Simulation summary

A 2D form of molybdomenite (lead selenite) (thickness of 3 layers) was studied in LDA, where its EA equals 3.2 eV. Within HSE06@PBE, the (10-10) surface of BaCl2 [P-62m] (6.9 Å film) is found to have an EA of 1.9 eV. Within LDA+U, a 2D form of rhombohedral GeTiO₃ [R3̄] (thickness of 2 layers) is found to have an EA of 3.9 eV. Within HSE06@PBE, a 2D form of brucite MgH₂O₂ [P3̄m1] (thickness of 2 layers) is found to have an EA of 0.9 eV. The (112̄0) facet of trigonal ordered In₀.₅Ga₀.₅As₀.₅Sb₀.₅ [P3m1] (6.6 Å thick film) was studied in PBE, where its EA equals 4.3 eV. A 2D form of monoclinic NbS₂Cl₂ [C2/m] (thickness of 2 layers) was studied in rev-vdW-DF2, where its EA equals 4.3 eV. Within HSE06@PBE, a (111)-oriented slab of CaCl₂ (calcium chloride) (roughly 8 Å in thickness, outermost Cl sites occupied by I) is found to have an EA of 2.2 eV. A (112̄0)-oriented slab of B₂NP (thickness ≈ 7 Å, indices referred to the ordered cell, As substituted for the outermost P) was studied in PBEsol+D3, where its EA equals 4.6 eV. Experiment gives AlN (P63mc) an electron affinity of 1.9 eV. Within r2SCAN+rVV10, the (101̄0) facet of w-aluminum nitride (10.8 Å thick film) is found to have an EA of 2.8 eV. As measured, SiO2 (phase not stated) has an electron affinity of 0.9 eV. The (110) facet of orthorhombic tridymite (silica) [C222₁] (4.4 Å thick film) was studied in WC, where its EA equals 2.9 eV. Within PBEsol, the (112̄0) facet of rhombohedral Pb₃Cd₂S₃Te₂ [R3m] (6.3 Å thick film) is found to have an EA of 4.3 eV. A 2D form of MgCl₂ (magnesium chloride) was studied in PW91, where its EA equals 2.3 eV. The (010) surface of Cu2SnS3 [Cc] (17.5 Å film) was studied in PW91, where its EA equals 4.6 eV. Within LDA, the (0001) facet of hexagonal Ti₃Se₄ [P6₃/m] (5.3 Å thick film) is found to have an EA of 4.5 eV. A 2D form of rhombohedral BiSbTe₃ [R3m] (number of layers: 1) was studied in r2SCAN+rVV10 (remark: doubtful), where its EA equals 4.2 eV. The (010) surface of Ga2AsP [Cm] (11.7 Å film) was studied in PBE, where its EA equals 3.9 eV. The (001) surface of Li2CrO3 [C2/c] (7.0 Å film) was studied in PBE, where its EA equals 3.5 eV. The (110) facet of zircon (ZrSiO₄) (4.6 Å thick film) was studied in LDA, where its EA equals 4.1 eV. The (100) surface of BaLaGaO4 [I4mm] (4.0 Å film) was studied in PBE, where its EA equals 1.8 eV. A 2D form of monoclinic ordered InTe₀.₅Se₀.₂₅S₀.₂₅ [Cm] (number of layers: 1) was studied in LDA (remark: doubtful), where its EA equals 4.5 eV. The (001) facet of monoclinic ordered Hf₀.₅Ti₀.₅O₂ [C2/m] (14.5 Å thick film) was studied in PBE, where its EA equals 3.9 eV. When PbTe (Fm-3m) is measured, the electron affinity is 4.6 eV. Within PBE, the (001) facet of rock-salt lead telluride (19.3 Å thick film) is found to have an EA of 3.7 eV. The (010) facet of monoclinic HfSnO₄ [P2₁/m] (5.2 Å thick film) was studied in RPBE, where its EA equals 3.8 eV. Within r2SCAN+rVV10, the (001) facet of monoclinic LuNbO₄ (lutetium niobate) [P2/c] (7.8 Å thick film) is found to have an EA of 3.7 eV. Within WC, the (110) facet of 3C-silicon carbide (9.2-Å-thick slab passivated with hydrogen) is found to have an EA of 3.1 eV. The (11-20) surface of Hg2SSe [P3m1] (6.4 Å film) was studied in HSEsol, where its EA equals 4.3 eV. A 2D form of trigonal HfSSe [P3m1] (thickness of 2 layers) was studied in PBE+D3(BJ), where its EA equals 5.1 eV. Within PBE, the (0001) surface of ilmenite CdSnO3 [R-3] (4.9 Å film) is found to have an EA of 3.7 eV. The (101̄0) facet of trigonal Sc₂InN₃ [P3̄m1] (8.4 Å thick film) was studied in r²SCAN, where its EA equals 3.3 eV. The (100) facet of tetragonal Hg₃SeTe₂ [I4̄m2] (6.8 Å thick film) was studied in r²SCAN, where its EA equals 4.4 eV. The (111) facet of diamond cubic silicon (15.7-Å-thick slab passivated with hydrogen) was studied in HSEsol, where its EA equals 3.7 eV. The (100) facet of orthorhombic ordered Zr₀.₅Ti₀.₅O₂ [Pmn2₁] (3.9 Å thick film) was studied in PBE, where its EA equals 3.5 eV.